Computed values

Boltzmann equation in r²SCAN+rVV10 run on Ag2 Si1 Te4 Zn1 (I4̄) finished: share of the lattice thermal conductivity that is tunnelling between modes at 300 K by the Boltzmann equation in r2SCAN = 8.30 %, ratio of the best direction's lattice thermal conductivity to the worst's at 300 K by the Boltzmann equation in r2SCAN = 1.14, lattice thermal conductivity in its worst direction at 300 K by the Boltzmann equation in r2SCAN = 1.00 W/(m K), mean width of the phonons, as a share of their frequency, in r2SCAN with dispersion forces at 300 K = 3.8 %, mean lattice thermal conductivity at 300 K by the Boltzmann equation in r2SCAN = 1.10 W/(m K)
Boltzmann equation in r²SCAN+rVV10 run on BeCdSn2P4 (I-4) finished: share of the lattice thermal conductivity that is tunnelling between modes at 300 K by the Boltzmann equation in r2SCAN = 0.28 %, ratio of the best direction's lattice thermal conductivity to the worst's at 300 K by the Boltzmann equation in r2SCAN = 1.10, lattice thermal conductivity in its worst direction at 300 K by the Boltzmann equation in r2SCAN = 17.52 W/(m K), mean width of the phonons, as a share of their frequency, at 300 K by the Boltzmann equation in r2SCAN = 0.56 %, mean lattice thermal conductivity at 300 K by the Boltzmann equation in r2SCAN = 18.70 W/(m K)
Boltzmann equation in r²SCAN run on orthorhombic CaZrO₃ (Pnma) finished: share of the lattice thermal conductivity that is tunnelling between modes at 300 K by the Boltzmann equation in r2SCAN = 15.46 %, ratio of the best direction's lattice thermal conductivity to the worst's at 300 K by the Boltzmann equation in r2SCAN = 1.15, lattice thermal conductivity in its worst direction at 300 K by the Boltzmann equation in r2SCAN = 3.98 W/(m K), mean width of the phonons, as a share of their frequency, at 300 K by the Boltzmann equation in r2SCAN = 2.85 %, mean lattice thermal conductivity at 300 K by the Boltzmann equation in r2SCAN = 4.34 W/(m K), mean lattice thermal conductivity in r2SCAN at 300 K in grains of 20 nm = 2.5 W/(m K) [experimental value: thermal conductivity 4.6 W/(m K) (commercial dielectric ceramic grade)]
Boltzmann equation in r²SCAN+rVV10 run on Mg2Ga2Te2S3 (P-3m1) finished: share of the lattice thermal conductivity that is tunnelling between modes at 300 K by the Boltzmann equation in r2SCAN = 4.59 %, ratio of the best direction's lattice thermal conductivity to the worst's at 300 K by the Boltzmann equation in r2SCAN = 6.74, lattice thermal conductivity in its worst direction at 300 K by the Boltzmann equation in r2SCAN = 0.78 W/(m K), mean width of the phonons, as a share of their frequency, at 300 K by the Boltzmann equation in r2SCAN = 3.47 %, mean lattice thermal conductivity at 300 K by the Boltzmann equation in r2SCAN = 3.75 W/(m K)